r2SCAN gives the (10-11) surface of strontium oxide (space group P63/mmc) (slab thickness = 14.9 Å) a calculated lowest direct bandgap of 2.312 eV. Experimentally, bulk SrO (phase not stated) has a smallest direct gap of 5.79 eV (2 K, at X).